Calculated properties

formula & space group & theory & result \\
\hline
SrRhGa$_4$ & Cmcm, no. 63 & DFT-r2SCAN & average atomic basin volume of strontium from Bader analysis 17.8 Å³; average atomic basin volume of rhodium from Bader analysis 20.8 Å³; average atomic basin volume of gallium from Bader analysis 19.4 Å³ \\
Cs5S2F & C2/c & r2SCAN+rVV10 & average atomic basin volume of cesium from Bader analysis 37.8 Å³; average atomic basin volume of sulfur from Bader analysis 42.9 Å³; average atomic basin volume of fluorine from Bader analysis 16.8 Å³ \\
CaCdSn & P$\bar{6}$2m, no. 189 & DFT-r2SCAN & average atomic basin volume of calcium from Bader analysis 15.4 Å³; average atomic basin volume of cadmium from Bader analysis 26.1 Å³; average atomic basin volume of tin from Bader analysis 37.9 Å³ \\
Cs$_3$K$_2$OsO$_6$ & C2/m, no. 12 & DFT-r2SCAN & average atomic basin volume of cesium from Bader analysis 31.4 Å³; average atomic basin volume of potassium from Bader analysis 19.3 Å³; average atomic basin volume of osmium from Bader analysis 9.8 Å³; average atomic basin volume of oxygen from Bader analysis 15.2 Å³ \\
Ba$_3$GaPu$_2$O$_9$ & P3, no. 143 & r2SCAN+U & average atomic basin volume of barium from Bader analysis 23.0 Å³; average atomic basin volume of gallium from Bader analysis 7.3 Å³; average atomic basin volume of plutonium from Bader analysis 14.6 Å³; average atomic basin volume of oxygen from Bader analysis 13.6 Å³ \\
Hf2ZrFe3 & P4/mmm & DFT-r2SCAN & average atomic basin volume of hafnium from Bader analysis 14.0 Å³; average atomic basin volume of zirconium from Bader analysis 14.0 Å³; average atomic basin volume of iron from Bader analysis 17.2 Å³ \\
δ-gallia & - & DFT-r2SCAN & average atomic basin volume of gallium from Bader analysis 7.3 Å³; average atomic basin volume of oxygen from Bader analysis 11.7 Å³ \\
platinum sesquisulfide (Pt$_2$S$_3$) & R$\bar{3}$m, no. 166 & r2SCAN+rVV10 & average atomic basin volume of platinum from Bader analysis 16.5 Å³; average atomic basin volume of sulfur from Bader analysis 19.0 Å³ \\
Na$_4$UMo$_4$O$_{16}$ & I4$_1$/a, no. 88 & r2SCAN+U & average atomic basin volume of sodium from Bader analysis 8.7 Å³; average atomic basin volume of uranium from Bader analysis 15.8 Å³; average atomic basin volume of molybdenum from Bader analysis 10.3 Å³; average atomic basin volume of oxygen from Bader analysis 16.5 Å³ \\
TlTe$_2$S$_4$ & C2, no. 5 & r2SCAN+rVV10 & average atomic basin volume of thallium from Bader analysis 30.5 Å³; average atomic basin volume of tellurium from Bader analysis 25.4 Å³; average atomic basin volume of sulfur from Bader analysis 30.0 Å³ \\
C18H20Cl6N2O2Pt & P-1 & r2SCAN+rVV10 & average atomic basin volume of nitrogen from Bader analysis 14.1 Å³; average atomic basin volume of hydrogen from Bader analysis 4.8 Å³; average atomic basin volume of platinum from Bader analysis 14.2 Å³; average atomic basin volume of carbon from Bader analysis 10.3 Å³; average atomic basin volume of oxygen from Bader analysis 19.4 Å³; average atomic basin volume of chlorine from Bader analysis 29.7 Å³ \\
Cs$_3$Np$_3$SnSe$_8$ & R$\bar{3}$m, no. 166 & r2SCAN+rVV10 & average atomic basin volume of cesium from Bader analysis 38.6 Å³; average atomic basin volume of neptunium from Bader analysis 21.9 Å³; average atomic basin volume of tin from Bader analysis 20.6 Å³; average atomic basin volume of selenium from Bader analysis 37.5 Å³ \\
Ba2Zn2ClF7 & P21/m & DFT-r2SCAN & average atomic basin volume of barium from Bader analysis 23.7 Å³; average atomic basin volume of zinc from Bader analysis 8.7 Å³; average atomic basin volume of chlorine from Bader analysis 27.4 Å³; average atomic basin volume of fluorine from Bader analysis 13.9 Å³ \\
PtZn$_2$In & P6$_3$/mmc, no. 194 & DFT-r2SCAN & average atomic basin volume of platinum from Bader analysis 22.8 Å³; average atomic basin volume of zinc from Bader analysis 14.3 Å³; average atomic basin volume of indium from Bader analysis 18.4 Å³ \\
ordered MgIn$_{0.5}$Ga$_{4.5}$ & P4/mmm, no. 123 & DFT-r2SCAN & average atomic basin volume of magnesium from Bader analysis 6.3 Å³; average atomic basin volume of indium from Bader analysis 21.0 Å³; average atomic basin volume of gallium from Bader analysis 21.1 Å³ \\
NaAgBiCl$_5$ & C2/c, no. 15 & r2SCAN+rVV10 & average atomic basin volume of sodium from Bader analysis 10.1 Å³; average atomic basin volume of silver from Bader analysis 23.1 Å³; average atomic basin volume of bismuth from Bader analysis 20.4 Å³; average atomic basin volume of chlorine from Bader analysis 32.9 Å³ \\